formula; case; theory; remark; result
InGaZnO4 (amorphous); "O atom (bonded to 2 In, 1 Ga and 1 Zn; 2.97 Å from the defect) at an O vacancy holding one H (charge -1; as H on metal; the missing O was bonded to 3 In; nearest metals In at 1.9 Å, In at 2.0 Å, In at 2.2 Å, Zn at 3.0 Å and In at 3.1 Å)"; r²SCAN; "such values missed their lab check; a learned potential made the glass; it may ionize in a larger cell; metals trap two of the electrons, and in HSE06 such forms are almost never as stable as charge +1"; "NQCC C_Q for ¹⁷O 2.86 MHz; η (EFG) 0.54"
isobutane adsorbed on α-cristobalite SiO2(101) with 4.9 single silanols per nm²; coverage 0.61 per nm², intact; HSE06-D3//r2SCAN+rVV10; the same calculation in r2SCAN+rVV10 missed its lab check; adsorption energy, negative when adsorption is favourable -0.40 eV
hcp Ru(0001) with one surface Ru vacancy per cell; 101 Å² surface cell; r²SCAN; not checked against measurements; "share of surface-reflected electrons that conserve k∥ 0.56; interband reflection probability of electrons 0.38"
monoclinic HfO2; selenium-on-oxygen substitution, most stable geometry for each charge state; HSE; not checked against measurements; "charge-state -1 relaxation volume, Fermi level pinned to the valence band edge 9.2 Å³; trace of the relaxation volume tensor for q = -1, EF at the CBM 9.1 Å³"